Formula & System & Method & Remark & Basal-plane high-frequency permittivity ε$_∞$,11, 3 ∥ c & ε$_∞$ parallel to c \\
\hline
tin-doped wurtzite ZnO (2.08% of the cation sites) with 2.08% compensating cation vacancies & relaxed lattice parameters and positions (zero stress), one Zn$_{46}$SnO$_{48}$ SQS, no configurational averaging & DFT (LDA) & the same calculation in r2SCAN+rVV10 missed its lab check; the gap is narrow, which makes responses unsure & 5.24 & 5.18 \\
Ca-substituted wurtzite GaN, 18.8% on cation sites, with 6.25% of N sites vacant to compensate & relaxed lattice parameters and positions (zero stress), one Ga$_{39}$Ca$_9$N$_{45}$ SQS, no configurational averaging & DFT-PBEsol & the same calculation in r2SCAN+rVV10 missed its lab check; the gap is narrow, which makes responses unsure & 6.87 & 6.98 \\
wurtzite ZnO co-doped with Na (16.7% of cation sites) and B (16.7% of cation sites) & relaxed lattice parameters and positions (zero stress), one Zn$_{32}$Na$_8$B$_8$O$_{48}$ SQS, no configurational averaging & DFT-HSE06 & the same calculation in r2SCAN+rVV10 missed its lab check & 3.25 & 3.32 \\
wurtzite GaN with Sr on 25% of the cation sites and Si on 25% of the cation sites & stress-free, one quasi-random Ga24Sr12Si12N48 cell & DFT-r2SCAN & the same calculation in r2SCAN+rVV10 missed its lab check & 5.51 & 5.55 \\